Computed values

[DFT (r2SCAN)] TaAsCl in R3m, sheet, 3 layers: density of states within about 0.2 eV of the Fermi level = 0.459 states/eV per atom